DFT results

Ge2 Mg2 N3 P1 (C2) by LDA (remark: doubtful: it includes the strain energy of another functional's geometry) => mixing energy relative to MgGeP$_{2}$ and MgGeN$_{2}$ in the I$\bar{4}$2d structure 126.8 meV atom⁻¹